formula	space group	theory	hole mass (harmonic mean over directions) [m_e]	shear modulus (Hill average) [GPa]	Young's modulus (Hill average) [GPa]	Poisson's ratio (Hill average)	longitudinal speed of sound in a polycrystal [km/s]
Rb2LiTlI4	No. 10	DFT (PBEsol)	0.909	6.50	17.00	0.308	2.274